## clean (110)-oriented molybdenum surface, one impact of a neutral 50 eV Ar atom, incident at 55° from the normal, on a line that passes 1.26 Å from Mo at the top and 1.00 Å from Mo at the top, slab at 0 K, depths below the host's highest atom, negative above it
r2SCAN molecular dynamics results
remark: one trajectory, not a mean
lattice kinetic energy of the slab at time 0.8 fs: 0.00 eV
lattice kinetic energy of the slab at time 5 fs: 0.00 eV
lattice kinetic energy of the slab at time 9.2 fs: 0.00 eV
lattice kinetic energy of the slab at time 13.4 fs: 0.00 eV
lattice kinetic energy of the slab at time 17.6 fs: 0.00 eV
lattice kinetic energy of the slab at time 21.8 fs: 0.00 eV